Compound, Symmetry, Case, Method, Remark, Result
Pb2Sn2S3Se (110) surface, No. 99, film thickness 8.8 Å, HISS+SOC, -, ionization energy 4.6 eV
Zr3PtNi2Zn3, P-62m, -, r2SCAN+rVV10, -, V/N 16 Å3/atom
NiPt, No. 12, "cobalt substitutional on nickel (Co_Ni) (next to 4 Ni and 8 Pt), 1 of 16 replaced", DFT (PBEsol), doubtful: it relaxed to a cell whose proportions differ from the given one's by over 8%, substitutional energy 0.0 eV
Cd2GeAs4, No. 62, "gold substitutional on cadmium (Au_Cd), 1 of 8 replaced", AM05, doubtful: it includes the strain energy of another functional's geometry, substitutional energy 0.4 eV
CaIn2, P63/mmc, "Ag substituting for In, 4.17% Ag", DFT (r2SCAN), -, D(E) averaged from about 0.4 eV below to about 0.4 eV above E_F 0.195 states/eV per atom
MgNbRuAl, No. 216, -, hybrid DFT (HSE06), -, theoretical maximum gap around the Fermi energy 0.848 eV; theoretical E_gap (HOMO-LUMO) 0.848 eV
Ca2Cu4GaSi3, P-4m2, -, DFT (r2SCAN), -, cell parameter a 4.016 Å; lattice constant c 10.08 Å
TaRhNi2, Amm2, "neutral Rh vacancy, 32-atom cell", DFT (r2SCAN), -, average outward relaxation of the first-neighbor shell around the defect -0.043 Å; maximum atomic displacement in the host lattice 0.116 Å
Mg2Zr2Ti, I4/mmm, "neutral Zr interstitial, 65-atom cell, from the pure elements", r2SCAN+SOC, doubtful: it includes the strain energy of another functional's geometry, E_f 3.0 eV
Ti5MnIr6, No. 10, -, HISS, not the ground state, D(E) averaged from about 0.4 eV below to about 0.4 eV above E_F 0.310 states/eV per atom; spin polarization near E_F -11.84 %; maximum site-projected spin moment 4.313 μB
HgGeS, -, "(11-20) film, about 9 Å thick, with silicon in place of the outermost germanium", DFT (r2SCAN), -, ionization energy 5.3 eV
CrP2 (100) surface, No. 12, film thickness 17.6 Å, DFT (LDA), -, D(E) averaged from about 0.2 eV below to about 0.2 eV above E_F 0.393 states/eV per atom